Computed values

Task: estimate the MACE-MPA-0 (machine-learned potential) result for CoCuAs (space group P4/nmm).
Answer: frequency of the lowest Γ-point optical mode (negative values denote imaginary frequencies) 50.79 cm^-1

Task: estimate the PBEsol result for Hf3V2C3N2 (space group I4/mmm).
Answer: frequency of the lowest Γ-point optical mode (negative values denote imaginary frequencies) 95.41 cm^-1

Task: estimate the LDA result for AuS2Br (space group C2221) (remark: doubtful: it relaxed to a cell whose proportions differ from the given one's by over 8%).
Answer: frequency of the lowest Γ-point optical mode (negative values denote imaginary frequencies) 25.91 cm^-1

Q: What does PET-MAD-S 1.6+D3(BJ) (machine-learned potential) give for Po3Bi2 (space group R-3m)?
A: The frequency of the lowest Γ-point optical mode (negative values denote imaginary frequencies) is 32.90 cm^-1.

Task: estimate the GFN1-xTB (tight binding) result for Ga6NP4As (space group P3m1).
Answer: frequency of the lowest Γ-point optical mode (negative values denote imaginary frequencies) 37.67 cm^-1

Q: What does PET-OMAD-S (machine-learned potential) give for TaNbC2 (space group P-6m2)?
A: The frequency of the lowest Γ-point optical mode (negative values denote imaginary frequencies) is 148.7 cm^-1.

Task: estimate the PBEsol result for TiInCl6 (space group R-3).
Answer: frequency of the lowest Γ-point optical mode (negative values denote imaginary frequencies) 78.43 cm^-1

Task: estimate the MACE-MPA-0 (machine-learned potential) result for SrCuMn2F8 (space group Cmmm).
Answer: frequency of the lowest Γ-point optical mode (negative values denote imaginary frequencies) 53.38 cm^-1